| Formula | System | Theory | Remark | net Bader charge of the oxygen atom in the ground state [e] | Bader charge on O in the core-hole state, including the charge of the hole [e] |
|---|---|---|---|---|---|
| α-cristobalite SiO2(101) with 4.9 single silanols per nm² | surface O atom (bonded to H and Si, and to Zr of the adsorbate; level with the adsorbate-free surface's top heavy atom) beside the adsorbed product of the step Zr-O-H* + HfCl4 → Zr-O-HfCl3* + HCl (earlier: ZrCl4 binds at O-H and loses Cl as HCl, then H2O replaces the grafted group's Cl with OH, releasing HCl (three times)), coverage 0.61 per nm² | r²SCAN on r²SCAN+rVV10 geometries | the product may have lower forms | -1.47 | -0.89 |
| amorphous Al2O3 with 7.2 OH per nm² | surface O atom (bonded to H and Al, and to Si of the adsorbate; level with the adsorbate-free surface's top heavy atom) beside intact adsorbed Si(nPr)Cl3, coverage 0.90 per nm² | r²SCAN on r²SCAN+rVV10 geometries | one small patch, and a learned potential made the glass; the surface is metastable, as it has a lower form; at best metastable, as a reacted form is lower; a bond of the surface opens | -1.49 | -0.99 |